{"formula": "Zn8Si18O41(BO3)2", "sg": "C2", "xc": "r²SCAN", "static dielectric constant": 4.5}
{"formula": "CaFe2O4-type BaGd2O4", "xc": "r2SCAN, with HSE06's ε∞", "static dielectric constant": 20.2}
{"formula": "clinopyroxene zinc metasilicate", "xc": "r²SCAN", "static dielectric constant": 8.2}
{"formula": "Hf(CN2)F2", "sg": "P4/mmm", "xc": "r2SCANh", "static dielectric constant": 16.5}
{"formula": "RbGdTi2O6", "sg": "Cmc21", "xc": "HSE", "static dielectric constant": 20.8}
{"formula": "FeMoO3", "sg": "R-3", "xc": "r2SCAN+U, with HSE06's ε∞", "static dielectric constant": 16.6}
{"formula": "LiNbO2F2", "sg": "P21", "xc": "r2SCANh", "static dielectric constant": 34.8}
{"formula": "Tl2BiInSe4", "sg": "R-3m", "xc": "r²SCAN", "static dielectric constant": 57.2}
{"formula": "RbHf2TaO7", "sg": "Pnma", "xc": "r2SCANh", "static dielectric constant": 13.9}
{"formula": "La2YTa3O12", "sg": "C2/c", "xc": "HSEsol", "static dielectric constant": 18.7}
{"formula": "MgAl4Te7", "sg": "P1", "xc": "HSEsol", "static dielectric constant": 8.9}
{"formula": "zincite (zinc oxide)", "xc": "r²SCAN", "static dielectric constant": 9.1, "lab value": "static permittivity 8.75"}
{"formula": "scheelite-type sodium perrhenate", "xc": "r2SCANh", "static dielectric constant": 7.1}
{"formula": "Cs3TaNb2O6F6", "sg": "Pc", "xc": "r²SCAN", "static dielectric constant": 37.7}
{"formula": "Cd2Sn2GeTe3SeS", "sg": "P3m1", "xc": "r2SCANh", "static dielectric constant": 40.9}
{"formula": "Cu2Ti3O8", "sg": "C2/m", "xc": "r2SCAN+U, with HSE06's ε∞", "static dielectric constant": 32.0}